DFT results

Q: What does DFT (r2SCAN) give for Ti2TaAl3 [Cmmm] (-2.4% uniaxial strain along [100])?
A: The density of states within about 0.2 eV of the Fermi level is 0.612 states/eV per atom, the energy relative to the unstrained cell is 3.685 meV/atom and the uniaxial stress, positive in tension is -2.684 GPa.

Q: What does DFT-PBEsol give for CdZn3Se3Te [Ima2]?
A: The formation energy is -0.5 eV/atom.